Calculated properties

all-amorphous HfO2-on-InGa3Zn2O8 stack, In atom (bonded to 4 O at 2.02 to 2.10 Å; 3.0 Å from the defect's centre; 5.4 Å into the amorphous InGa3Zn2O8 from the interface) at an O vacancy with added 2 H (charge +2; 5.9 Å into the amorphous InGa3Zn2O8 from the interface) in a stack | PBEsol ΔSCF on HSE06 geometries (remark: atoms' shifts narrowly missed their lab check; one small model of the interface; includes a wider rearrangement of the stack; atoms move off their sites; the passivant doesn't stay bonded at the defect) | E_B − ⟨E_B⟩ for In 3d (average taken inside the amorphous InGa3Zn2O8 without the defect): 0.45 eV | In 3d core-level shift in the initial-state approximation, relative to the average for atoms inside the amorphous InGa3Zn2O8 in the absence of the defect: 0.53 eV | In 3d final-state shift, referenced to the mean peak position in the interior of the pristine amorphous InGa3Zn2O8: -0.08 eV
NbSi2 in P6222, Ca on Si's site, rich limits set by the pure elements or spontaneous vacancies, ignoring other compounds | optB86b-vdW on r2SCAN geometries (remark: not checked against measurements) | heat of solution of bulk calcium at the Nb-rich limit: 2.21 eV | heat of solution of bulk calcium at the Si-rich limit: 3.01 eV
CH3CH2OH adsorbed on Ru(0001) with a precoverage of 2.9 CH2CHCH2 nm⁻², A = 1.02 nm² | optB88-vdW//rev-vdW-DF2 (remark: the same calculation in rev-vdW-DF2 missed its lab check on clean surfaces) | adsorption energy, with more negative values meaning stronger binding: -0.69 eV
first intermediate in the aqueous oxidation of the Si-Ge bond of SiH(OH)2-GeH3 (a cluster model of SiGe) by H2O2 with HCl, 3 further explicit waters, etchant at 1 mol/L, its parts already together, multistep oxidation; at this point: adduct | ωB97M-V/SMD//B3LYP-D4 | WBI(Si–Ge_leaving): 0.91 | IAO charge on the central Si atom: 1.21 e | IAO partial charge of the leaving germanium atom: 0.16 e
near-interface Ga dangling bond (N3 backbonds) + SH, Si3N4 on polar GaN, Ga-face GaN(0001)/Si3N4, interface no. 1, 0.6 Å on the GaN side | HSE06 (remark: one site in one model; the site was built around H, so may be tight; a lower structure may be missing; the passivant also bonds to other atoms; a nearby site is lower; a lower state of another sort isn't counted; the defect moves or rebonds away from this site; its depth differs with its charge; not checked against measurements) | E_B vs. free SH radical, positive if bound, constant charge 0: 2.45 eV | energy to remove the bound SH as a free radical, with E_F at mid-gap of GaN: 1.40 eV
Al on the Ni site at the Pnma NiSi(010)/Ta-terminated WC-type TaN(0001) coincidence interface, area per solute 1.42 nm², supercell with 5:19 surface cells, rotation angle 7.4°, in-plane strains in TaN of 3.5% and -3% | r²SCAN (remark: not checked against measurements; an idealized interface, with no sites tried inside the TaN) | E_seg at the most stable segregation site, relative to a substitutional site in bulk NiSi (negative if bound): -1.85 eV
diamond (C), O_{C}-O_{C} associate, q = -2, point group C_2h | RPBE at r2SCAN's lattice | average O–C distance over 2 neighbors for the second of the defect's two O atoms: 1.372 Å | average O–C bond length over 2 bonds to one of the two O atoms in the defect: 1.372 Å
Ni atom inserted into amorphous Zr2Al2O7, net charge 0, mean of the cells | r²SCAN (remark: a learned potential made the glass; charge or spin leaves the guest in some cells) | Bader charge of Ni at the start of migration: 0.49 e | net spin moment at the start of migration: 1 μB | nearest-neighbor distance of Ni in the initial state of migration: 1.93 Å | lattice strain energy of the amorphous network before the migration jump: 1.41 eV
clean hexagonal La2O3(0001), ordered monolayer of the thiol C6H6S (R-SH → RS* + H*, R = phenyl, H* on a surface anion), areal density 2.99 nm⁻², 2-molecule supercell | optB88-vdW on rev-vdW-DF2 geometries (remark: not checked against measurements; includes a rearrangement of the surface) | per-molecule reaction energy ΔE_r (from the uncoated surface and gaseous reactant, ΔE_r < 0 favorable): -1.68 eV
a-InZnO (In:Zn = 1:5), O atom (bonded to 1 In and 3 Zn; 3.11 Å from the defect) at an O vacancy holding one H (charge +1; as H on metal; the missing O was bonded to 4 Zn; nearest metals Zn at 1.9 Å, Zn at 1.9 Å, Zn at 2.1 Å, Zn at 2.6 Å and Zn at 3.2 Å) | HSE06 on r2SCAN geometries (remark: such values missed their lab check; a learned potential made the glass; the sign means little, as η is near 1) | NQCC C_Q for ¹⁷O: 2.07 MHz
α-cristobalite SiO2(101) slab bearing 4.9 single silanols (≡Si-OH) per square nanometer of surface, band of the bend of CH bonded to two C and Hf (mixed with the C-C stretch of CH bonded to two C and Hf; the highest in wavenumber of 7 such; 2 modes per cell) at the reacting site after the step O-H* + Hf(MeCp)2Me(OMe) → O-Hf(MeCp)Me(OMe)* + MeCpH, simulation cell of 1.6 nm² | PBEsol (remark: not checked against measurements; the product may have lower forms; rough, from few k-points) | sum of the two in-plane components of the infrared intensity per cell: 1.2 km/mol
InN (space group P6_3mc) doped with 4.5×10²⁰ cm⁻³ of Sn replacing 1.39% of the In atoms, regularly spaced neutral dopants, constrained to the pristine r2SCAN cell, no SO coupling | LAK on r2SCAN geometries (remark: the same calculation in HSE06 missed its lab check) | E_F − E_V: 1.506 eV | blue shift of the absorption edge: 1.263 eV | electron optical effective mass: 0.326 mₑ | bare plasma energy: 1.37 eV
amorphous Si3N4 with 4.3 NH2 and 4.3 NH per nm², band of the antisymmetric Si-N stretch of N bonded to Hf and three Si (the higher in wavenumber of 2 such; 2 modes per cell) at the reacting site after the step N-H* + HfCl4 → N-HfCl3* + HCl, 1.2 nm² cell | rev-vdW-DF2 (remark: such values missed their lab check in r2SCAN+rVV10; one small patch, and a learned potential made the glass; the product may have lower forms) | intensity-weighted average harmonic wavenumber: 852 cm-1
thermal atomic layer deposition of TiSi2 from Ti(CH3)Cl3 followed by SiH4 and then H2 on the Si/Ti-terminated (131) surface of C54-TiSi2 (indexed with a < b < c), doses: 10 Pa for 2 s then 100 Pa for 10 s then 100 Pa for 10 s, with 5 s purges | a mean-field microkinetic model on rev-vdW-DF2 (worse than guessing on published processes) (remark: this model missed its lab check; growth from the precursor alone may be false; the model has no sink for the precursor's carbon, so any that stays limits growth; some by-products' volatility is assumed; saturation is unsure, as dense layers rebuild the surface; no growth of TiSi2; that may be false, as this functional puts deposition too far uphill; the outcome rests on a by-product's vapour pressure, which is very unsure) | net growth per cycle (GPC) of Si at 200 °C: 0.015 atoms/nm² | net growth per cycle (GPC) of Ti at 200 °C: 0.0073 atoms/nm²
aqueous [Ce(C3H2O4)(OH)(H2O)4]⁺ ion, distorted pentagonal bipyramidal, singlet, ligand bound by 2 carboxyl O; ligand, in any protonation state: malonate | ωB97M-V/SMD//B3LYP-D4 with no outer waters | Ce–O(carboxyl) Wiberg bond index: 0.73 | Ce–OH Wiberg bond index: 1.28 | lowest Ce–H2O bond order (Wiberg): 0.34 | highest Wiberg bond index (WBI) between Ce and a coordinated water molecule: 0.38
the reaction CH3NC(CH3)(O)O* → CH3NC(CH3)O* + O* on Cu(111) | rev-vdW-DF2 (remark: not checked against measurements) | reaction energy E_rxn, non-interacting separate adsorbates: -1.14 eV